DFT results

Calculations on Mg₄RhCu in P4/mmm, No. 123 with r2SCAN yield a real dielectric function ε_1(633 nm) of -8.4 and an imaginary dielectric function ε_2(633 nm) of 16.
Calculations on Ca2AgAu2Zn in Ibam with r2SCAN yield a real dielectric function ε_1(633 nm) of -11 and an imaginary dielectric function ε_2(633 nm) of 17.
Calculations on CsCl-type PrZn with r2SCAN yield a real dielectric function ε_1(633 nm) of -2.2 and an imaginary dielectric function ε_2(633 nm) of 20.
With r2SCAN, we obtain for SrSc₄Pd₅ in P4/mmm, No. 123 a real dielectric function ε_1(633 nm) of -4.8 and an imaginary dielectric function ε_2(633 nm) of 6.6.
With r2SCAN, we obtain for Pd₅Zn₃ in Cmmm, No. 65 a real dielectric function ε_1(633 nm) of -8.7 and an imaginary dielectric function ε_2(633 nm) of 21.
Calculations on YRh₁₂B₆ in R-3m, No. 166 with r2SCAN yield a real dielectric function ε_1(633 nm) of -3.2 and an imaginary dielectric function ε_2(633 nm) of 28.
Calculations on Fe5Ga2Al in I4/mmm with r2SCAN yield a real dielectric function ε_1(633 nm) of 1.1 and an imaginary dielectric function ε_2(633 nm) of 15.
Calculations on Pd₆Au₅In in Immm, No. 71 with r2SCAN yield a real dielectric function ε_1(633 nm) of -8.5 and an imaginary dielectric function ε_2(633 nm) of 18.
With r2SCAN, we obtain for LaMgCuSn₂ in I-4m2, No. 119 a real dielectric function ε_1(633 nm) of 5.5 and an imaginary dielectric function ε_2(633 nm) of 22.
With r2SCAN, we obtain for Li₃CdGa in P2₁/m, No. 11 a real dielectric function ε_1(633 nm) of -3.9 and an imaginary dielectric function ε_2(633 nm) of 16.
With r2SCAN, we obtain for Sr₄PdAg₂ in C2/m, No. 12 a real dielectric function ε_1(633 nm) of -7.1 and an imaginary dielectric function ε_2(633 nm) of 8.6.
With r2SCAN, we obtain for CaY₂Pt₉ in R-3m, No. 166 a real dielectric function ε_1(633 nm) of -7.2 and an imaginary dielectric function ε_2(633 nm) of 24.
Calculations on Cr2O3F in Imma with r²SCAN+U yield a real dielectric function ε_1(633 nm) of 3.2 and an imaginary dielectric function ε_2(633 nm) of 1.6.
With r2SCAN, we obtain for La₂Cu₃Zn₅ in P-4m2, No. 115 a real dielectric function ε_1(633 nm) of -12 and an imaginary dielectric function ε_2(633 nm) of 16.
With r2SCAN, we obtain for BaAg₂Ga in R-3m, No. 166 a real dielectric function ε_1(633 nm) of -8.3 and an imaginary dielectric function ε_2(633 nm) of 9.5.
Calculations on Ag₆ZnAl in P-6m2, No. 187 with r2SCAN yield a real dielectric function ε_1(633 nm) of -19 and an imaginary dielectric function ε_2(633 nm) of 6.0.
With r2SCAN, we obtain for BaAuIn4 in Cmcm a real dielectric function ε_1(633 nm) of -16 and an imaginary dielectric function ε_2(633 nm) of 20.
Calculations on AuSbAs in P213 with r2SCAN yield a real dielectric function ε_1(633 nm) of 1.2 and an imaginary dielectric function ε_2(633 nm) of 31.
With r²SCAN+rVV10, we obtain for Sr₄Bi₃ in I-43d, No. 220 a real dielectric function ε_1(633 nm) of 9.5 and an imaginary dielectric function ε_2(633 nm) of 0.32.
Calculations on Sr₂Rh₂ZnGa in Ibam, No. 72 with r2SCAN yield a real dielectric function ε_1(633 nm) of -7.5 and an imaginary dielectric function ε_2(633 nm) of 18.
Calculations on YMn₄Ga₄Al₄ in I4/mmm, No. 139 with r2SCAN yield a real dielectric function ε_1(633 nm) of 1.5 and an imaginary dielectric function ε_2(633 nm) of 15.
With r2SCAN, we obtain for ScZnSn in P6₃/mmc, No. 194 a real dielectric function ε_1(633 nm) of -0.70 and an imaginary dielectric function ε_2(633 nm) of 20.
With r2SCAN, we obtain for Mg₃NiAg₂In₃ in P-62m, No. 189 a real dielectric function ε_1(633 nm) of -7.2 and an imaginary dielectric function ε_2(633 nm) of 33.
Calculations on CrMnCoGa in F-43m, No. 216 with r2SCAN yield a real dielectric function ε_1(633 nm) of 12 and an imaginary dielectric function ε_2(633 nm) of 17.